DFT results

| Formula | Symmetry | Case | Theory | Remark | Result |
|---|---|---|---|---|---|
| interstitial H near the interface of SiO2 on GaN(1-100) | - | 4.6 Å into the amorphous SiO2 from interface 1, bonded to 1 O at charge +1, bonded to 1 Si at charge -1 | HSE06 | one site in one model; one charge is only metastable; its depth differs with its charge; this method missed its lab check; includes rebonding | mass-weighted displacement ΔQ between the charge states (+1/-1) 10.9 amu^½ Å |
| GaInO₄Zn | P2/m | complex of fluorine in an interstitial position and fluorine in an interstitial position, with its cations ordered, net spin 0 μB at charge 0 and 1 μB at charge -1, in a metastable form at charge 0 | DD-r2SCAN | it has rearranged away from the named sites; one charge is never the lowest (negative U) | mass-weighted displacement ΔQ between the charge states (0/-1) 10.51 amu^½ Å; largest displacement of an atom between the charge states (0/-1) 1.76 Å |
| near-interfacial O_i defect in an a-HfO₂/a-InGaZnO₄ stack | - | 3.8 Å into the amorphous HfO2 from interface 1, bonded to 3 Hf at charge +2, bonded to 1 Ga + 2 Hf + 1 In at charge -2 | HSE06 | one site in one model; the defect moves or rebonds away from this site; its depth differs with its charge; this method missed its lab check; includes rebonding | mass-weighted displacement ΔQ between the charge states (0/-2) 32.0 amu^½ Å |
| hexagonal GaN | - | complex of substitutional germanium on the gallium site and a vacancy on the nitrogen sublattice, net spin 0 μB at charge +2 and 1 μB at charge +1, in a metastable form at charge +1 | r²SCAN | the pair isn't bound at some charges | mass-weighted displacement ΔQ between the charge states (+2/+1) 3.61 amu^½ Å; largest displacement of an atom between the charge states (+2/+1) 0.23 Å |
| cubic Y2O3 | Ia-3 | interstitial H, net spin 0 μB at charge +1 and 1 μB at charge 0 | DD-r2SCAN | one charge is never the lowest (negative U) | mass-weighted displacement ΔQ between the charge states (+1/0) 2.90 amu^½ Å; largest displacement of an atom between the charge states (+1/0) 0.15 Å |
| wurtzite AlN | P63mc | Pt on Al's site, net spin 2 μB at charge -1 and 1 μB at charge -2 | HISS | - | mass-weighted displacement ΔQ between the charge states (-1/-2) 5.59 amu^½ Å; largest displacement of an atom between the charge states (-1/-2) 0.38 Å |
| Si-I | - | complex of platinum at a substitutional site and fluorine in an interstitial position, net spin 1 μB at charge 0 and 0 μB at charge -1, in a metastable form at charge -1 | HSE06 | - | mass-weighted displacement ΔQ between the charge states (0/-1) 2.12 amu^½ Å; largest displacement of an atom between the charge states (0/-1) 0.11 Å |
| V_O near the Al₂O₃/GaAs(001) interface (Ga-terminated GaAs) | - | 5.9 Å into the amorphous Al2O3 from interface 2, the lower cation-terminated (001) face of GaAs against Al2O3, at a site bonded to 3 Al | HSE06 | one site in one model; one charge is only metastable; the glass itself may hold the carrier; includes a wider rearrangement of the stack; a lower structure may be missing; this method missed its lab check; includes rebonding | mass-weighted displacement ΔQ between the charge states (+2/0) 17.2 amu^½ Å |
| Ga on Si's site near the interface of Si3N4 on the polar faces of GaN | - | 4.0 Å into the amorphous Si3N4 from interface 1, the Ga face, (0001), of GaN against Si3N4, at a site bonded to 4 N | HSE06 | one site in one model; a metastable level; its rebonding leaves an atom further out short of a bond; involves a charge at which the stack's own anions bond to each other; this method missed its lab check; includes rebonding | mass-weighted displacement ΔQ between the charge states (+1/0) 10.3 amu^½ Å |
| interstitial O near the interface of amorphous SiO2 on amorphous InGaZnO4 (model 2) | - | 5.2 Å into the amorphous InGaZnO4 from interface 2, bonded to 1 O at charge +2, bonded to 1 Si + 2 Zn at charge -2 | HSE06 | one site in one model; a metastable level; the glass itself may hold the carrier; the defect moves or rebonds away from this site; its depth differs with its charge; this method missed its lab check; includes rebonding | mass-weighted displacement ΔQ between the charge states (0/-1) 21.8 amu^½ Å |
| alpha-quartz O₂Si | P3₂21 | complex of substitutional fluorine on the oxygen site and hydrogen in an interstitial position, net spin 1 μB at charge -1 and 0 μB at charge -2 | HISS | it has rearranged away from the named sites; one charge is never the lowest (negative U); the pair isn't bound at some charges | mass-weighted displacement ΔQ between the charge states (-1/-2) 3.87 amu^½ Å; largest displacement of an atom between the charge states (-1/-2) 0.69 Å |
| c-BN | - | interstitial boron, net spin 1 μB at charge +2 and 0 μB at charge +1 | r²SCAN | one charge is never the lowest (negative U) | mass-weighted displacement ΔQ between the charge states (+2/+1) 3.97 amu^½ Å; largest displacement of an atom between the charge states (+2/+1) 0.89 Å |
| Si-site vacancy in the interface region of SiO₂ on a 4H-SiC(11̄00) substrate | - | 1.1 Å into the 4H-SiC from interface 2, at a site bonded to 3 C + 1 O | HSE06 | one site in one model; includes a wider rearrangement of the stack; its rebonding leaves an atom further out short of a bond; not converged with the cell's size; a broken-symmetry spin state; this method missed its lab check | mass-weighted displacement ΔQ between the charge states (-2/-3) 0.9 amu^½ Å |
| 4H-CSi | - | complex of substitutional sulfur on the carbon site and a vacancy on the silicon sublattice, on the hexagonal site of C and the quasi-cubic site of Si, net spin 2 μB at charge 0 and 1 μB at charge -1 | HISS | the spin is unsure | mass-weighted displacement ΔQ between the charge states (0/-1) 0.82 amu^½ Å; largest displacement of an atom between the charge states (0/-1) 0.08 Å |
| rhombohedral LaAlO3 | R-3c | Ti on Al's site, net spin 0 μB at charge +1 and 1 μB at charge 0 | r²SCAN | - | mass-weighted displacement ΔQ between the charge states (+1/0) 1.77 amu^½ Å; largest displacement of an atom between the charge states (+1/0) 0.08 Å |
| interstitial O near the interface of amorphous HfO2 on amorphous InGa3Zn2O8 | - | 3.4 Å into the amorphous HfO2 from interface 2, bonded to 2 Hf + 1 O at charge +2, bonded to 3 Hf at charge -2 | HSE06 | one site in one model; a metastable level; the defect moves or rebonds away from this site; its depth differs with its charge; this method missed its lab check; includes rebonding | mass-weighted displacement ΔQ between the charge states (0/-1) 22.4 amu^½ Å |
| an O vacancy near the interface of HfO2/SiO2 on Si(001) (model 2) | - | 0.6 Å into the amorphous SiO2 from interface 3, the second interface of SiO2 with HfO2, at a site bonded to 1 Hf + 1 Si | HSE06 | one site in one model; one charge is only metastable; this method missed its lab check; includes rebonding | mass-weighted displacement ΔQ between the charge states (+1/0) 8.1 amu^½ Å |
| monoclinic ZrO2 | P21/c | Sc on Zr's site, net spin 1 μB at charge 0 and 0 μB at charge -1 | DD-r2SCAN | the same atoms are lower as another defect | mass-weighted displacement ΔQ between the charge states (0/-1) 2.52 amu^½ Å; largest displacement of an atom between the charge states (0/-1) 0.17 Å |
| rutile O₂Ti | - | substitutional iron on the titanium site, net spin 4 μB at charge +2 and 3 μB at charge +1 | DD-r2SCAN | one charge is never the lowest (negative U); the spin is unsure; depends on the cell's size | mass-weighted displacement ΔQ between the charge states (+2/+1) 2.36 amu^½ Å; largest displacement of an atom between the charge states (+2/+1) 0.20 Å |
| hexagonal La₂O₃ | - | substitutional titanium on the lanthanum site, net spin 0 μB at charge +1 and 1 μB at charge 0 | DD-r2SCAN | - | mass-weighted displacement ΔQ between the charge states (+1/0) 2.68 amu^½ Å; largest displacement of an atom between the charge states (+1/0) 0.16 Å |
| bixbyite In2O3 | Ia-3 | Y on In's site, on the In site with 6 O neighbours at a mean 2.19 Å, net spin 1 μB at charge +1 and 0 μB at charge 0 | DD-r2SCAN | - | mass-weighted displacement ΔQ between the charge states (+1/0) 3.24 amu^½ Å; largest displacement of an atom between the charge states (+1/0) 0.28 Å |
| CuAu-I ordered As₂GaIn | - | substitutional tantalum on the gallium site, net spin 0 μB at charge +2 and 1 μB at charge +1 | HSE06 | - | mass-weighted displacement ΔQ between the charge states (+2/+1) 1.49 amu^½ Å; largest displacement of an atom between the charge states (+2/+1) 0.05 Å |
| monoclinic HfO₂ | - | complex of substitutional niobium on the hafnium site and substitutional silicon on the hafnium site, net spin 1 μB at charge 0 and 2 μB at charge -1, in a metastable form at charge -1 | HISS | - | mass-weighted displacement ΔQ between the charge states (0/-1) 1.46 amu^½ Å; largest displacement of an atom between the charge states (0/-1) 0.14 Å |
| beta-Ga2O3 | C2/m | Zr on Ga's site next to a vacancy of O, on the Ga site with 6 O neighbours at a mean 2.00 Å and the O site with 3 Ga neighbours at a mean 1.87 Å, net spin 1 μB at charge +2 and 0 μB at charge +1, in a metastable form at charge +2 | HISS | one charge is never the lowest (negative U); the pair isn't bound at some charges | mass-weighted displacement ΔQ between the charge states (+2/+1) 3.93 amu^½ Å; largest displacement of an atom between the charge states (+2/+1) 0.29 Å |